Computed values

With r²SCAN, we obtain for a Si dangling bond (backed by three Si, a centre of the Pb family) near the interface of SiO2/Si(111) (1.1 Å into the Si from interface 1) (remark: one site in one model; one charge is only metastable; the same calculation in HSE06 failed its lab check) a transition level above valence band of Si (+1/0) of -0.09 eV and a transition level above valence band of Si (0/-1) of 0.83 eV.